According to r²SCAN+rVV10, one O atom on free-standing monolayer h-BN, Stone–Wales defected (where it lands from above, the relaxed defect's two sides differing and one being called the upper) (remark: the atom heals the defect) has a height above the sheet's mid-plane of 1.30 Å, an AIM atomic charge q(O) of -1.60 e, a magnetic moment in the PAW sphere of O of 0.00 μB, a nearest-neighbour O(guest)–B(sheet) separation of 1.37 Å, a displacement of the most displaced sheet atom of 1.69 Å and a net spin moment of 0.00 μB. At the r²SCAN+rVV10 level, Re adatom on free-standing O-doped 1H-MoSe₂ monolayer (one upper-face Se replaced by O) (adsorption from the upper side, relaxed) (remark: this method missed its lab check) shows a height above the mid-plane of the sheet of 1.99 Å. According to r²SCAN+rVV10, one Zr atom on a substrate-free 1T-HfSe₂ single layer with an isolated Se vacancy in the upper atomic plane of Se (adsorption geometry, approach from the underside) (remark: this method missed its lab check) has a height above the mid-plane of the sheet of -2.26 Å. According to rev-vdW-DF2, Cs adatom on free-standing O-doped 1H-TaS₂ monolayer (one upper-face S replaced by O) (at the first-order saddle point of the penetration path) has a height above the mid-plane of the sheet of -0.16 Å, a Bader partial charge of cesium of 0.68 e, a m_Hirshfeld(Cs) of 0.00 μB, a net magnetic moment (spin) of 0.0 μB, a shortest Cs-O distance of 2.67 Å and a shortest Cs-S distance of 2.91 Å.